Simulation summary

Formula	Case	Functional	Remark	In 3d chemical shift in binding energy, referenced to the average of all In sites in the defect-free film [eV]
amorphous InGaZnO4 of low density (4.75 g/cm³)	In atom (with a share of the trapped electrons; neighbours O at 2.08, 2.17, 2.27 and 2.54 Å; nearest metal Ga at 2.61 Å; 1.46 Å from the defect) at an O vacancy (charge 0; the missing O was bonded to 2 In and 1 Ga; nearest metals In at 1.5 Å, Ga at 1.9 Å, Zn at 3.0 Å, In at 3.1 Å and Ga at 3.4 Å)	r²SCAN ΔSCF	not checked against measurements; a learned potential made the glass; includes a lasting rearrangement of the glass	-0.28